Computed values

Within linear response in r2SCAN, Zr₄Ni₄TlPb₃ (P4̄3m, No. 215) is found to have an electron-phonon coupling λ in r2SCAN of 0.27.